Compound & Symmetry & Theory & Result \\
\hline
OsCoCsP$_2$ & No. 119 & DFT (r2SCAN) & DOS at E$_F$ with SOC 0.32 per eV per atom \\
SnZn$_2$Ti & No. 123 & DFT (r2SCAN) & DOS at E$_F$ with SOC 0.30 per eV per atom \\
AcLa$_5$N$_6$ & No. 12 & DFT (r2SCAN) & DOS at E$_F$ with SOC 0.012 per eV per atom \\
Pd$_7$GeSb$_2$ & No. 139 & DFT (r2SCAN) & DOS at E$_F$ with SOC 0.23 per eV per atom \\
Hg$_2$Ni$_2$Gd$_3$ & No. 65 & DFT (r2SCAN) & DOS at E$_F$ with SOC 0.63 per eV per atom \\
TaV8W3 & P3m1 & DFT (r2SCAN) & DOS at E$_F$ with SOC 0.54 per eV per atom; cohesive energy with SOC 5.68 eV per atom \\
NiCuTe$_3$ & No. 36 & DFT (r2SCAN) & DOS at E$_F$ with SOC 0.48 per eV per atom \\
Nb2AuSn & P4/mmm & DFT (r2SCAN) & DOS at E$_F$ with SOC 0.43 per eV per atom \\
Mg5Pd6Sb & Cmmm & DFT (r2SCAN) & DOS at E$_F$ with SOC 0.37 per eV per atom \\
AuAg$_3$Sr$_2$ & No. 69 & DFT (r2SCAN) & DOS at E$_F$ with SOC 0.33 per eV per atom \\
Zn$_3$IrTi & No. 11 & DFT (r2SCAN) & DOS at E$_F$ with SOC 0.34 per eV per atom; cohesive energy with SOC 3.45 eV per atom \\
V12IrGa3 & Pmmm & DFT (r2SCAN) & DOS at E$_F$ with SOC 1.07 per eV per atom \\
Zn$_8$HfSc$_3$ & No. 156 & DFT (r2SCAN) & DOS at E$_F$ with SOC 0.60 per eV per atom; cohesive energy with SOC 2.83 eV per atom \\
Al$_4$GaAu$_3$Y$_2$ & No. 115 & DFT (r2SCAN) & DOS at E$_F$ with SOC 0.34 per eV per atom \\
InIrLa$_3$ & No. 65 & DFT (r2SCAN) & DOS at E$_F$ with SOC 0.60 per eV per atom \\
Al$_2$ZnAu$_5$ & No. 15 & DFT (r2SCAN) & DOS at E$_F$ with SOC 0.30 per eV per atom \\